Formula  Symmetry  Case  Theory  Remark  Result
α-cristobalite SiO2(101) surface with 4.9 single silanol groups per nm²  -  surface O atom (bonded to Si, and to Sb of the adsorbate; 0.4 Å below the adsorbate-free surface's top heavy atom) beside the adsorbed product of the step O-Sb(OEt)2* + Se(SiMe3)2 → O-Sb(OEt)(Se(SiMe3))* + SiMe3(OEt) (earlier: Sb(OEt)3 binds at O-H and loses OEt as EtOH), adsorbate coverage of 0.61 per nm²  r2SCAN on r2SCAN+rVV10 geometries  the product may have lower forms  ground-state QTAIM charge of O -1.47 e
hexagonal La2O3  P-3m1, trigonal  Si dopant on a La site paired with an Y dopant on a La site, charge state +1  r2SCAN  -  q_Bader(O) for one atom 1.1 Å from the defect center -1.55 e; q_Bader(O) for one atom 1.9 Å from the defect center -1.56 e; average net Bader charge of 2 oxygen atoms at a distance of 2.7 Å from the defect centre -1.40 e; average net Bader charge of 2 oxygen atoms at a distance of 2.9 Å from the defect centre -1.56 e; average net Bader charge of 2 oxygen atoms at a distance of 3.1 Å from the defect centre -1.45 e; average net Bader charge of 2 lanthanum atoms at a distance of 3.2 Å from the defect centre 2.10 e
monoclinic HfO2  -  Si dopant on a Hf site paired with interstitial Cu, charge state +3  r2SCAN  -  average net Bader charge of 2 oxygen atoms at a distance of 1.3 Å from the defect centre -1.27 e; q_Bader(O) for one atom 2.2 Å from the defect center -1.33 e; q_Bader(O) for one atom 2.5 Å from the defect center -1.49 e; q_Bader(O) for one atom 2.6 Å from the defect center -1.46 e; q_Bader(O) for one atom 2.7 Å from the defect center -1.49 e; average net Bader charge of 2 oxygen atoms at a distance of 2.9 Å from the defect centre -1.18 e
monoclinic ZrO2  P21/c, monoclinic  La dopant on a Zr site paired with interstitial H, charge state 0  r2SCAN  -  q_Bader(O) for one atom 3.1 Å from the defect center -1.32 e; q_Bader(O) for one atom 3.2 Å from the defect center -1.35 e; q_Bader(O) for one atom 3.4 Å from the defect center -1.35 e; q_Bader(O) for one atom 3.5 Å from the defect center -1.36 e; q_Bader(O) for one atom 3.7 Å from the defect center -1.30 e; q_Bader(O) for one atom 3.9 Å from the defect center -1.35 e
amorphous Al2O3 with 7.2 OH per nm²  -  O atom (bonded to C and Hf, and to Al of the surface) of intact adsorbed Hf(OEt)4, coverage 0.45 per nm²  r2SCAN on r2SCAN+rVV10 geometries  one small patch, and a learned potential made the glass; the surface is metastable, as it has a lower form; a bond of the surface opens  ground-state QTAIM charge of O -1.34 e; Bader atomic charge q(O) in the core-hole final state, hole charge counted -0.78 e; Bader electron gain ΔN of the adsorbate in response to core ionization (overestimates the transferred charge) 0.13
ordered Hf0.5Zr0.5O2  Pc, monoclinic  Mg dopant on a Hf site paired with a Sr dopant on a Hf site, polar orthorhombic phase, alternating Hf/Zr (001) layers, charge state 0  r2SCAN  -  q_Bader(O) for one atom 1.6 Å from the defect center -0.76 e; q_Bader(O) for one atom 2.3 Å from the defect center -1.31 e; q_Bader(O) for one atom 2.4 Å from the defect center -1.38 e; average net Bader charge of 2 oxygen atoms at a distance of 2.6 Å from the defect centre -1.33 e; q_Bader(O) for one atom 2.7 Å from the defect center -0.73 e; q_Bader(O) for one atom 2.9 Å from the defect center -0.78 e
beta-Ga2O3  C2/m  Ge on Ga's site next to Zn on Ga's site, charge 0, on the Ga site with 4 O at 1.84 to 1.87 Å, atom: O with 1 Ge at 1.74 Å, 1 Ga at 1.94 Å and 1 Zn at 1.97 Å, 1.7 Å from the defect  r2SCAN  -  O Bader charge q (ground state) -1.29 e; Δq_Bader(O) relative to the pristine bulk 0.01 e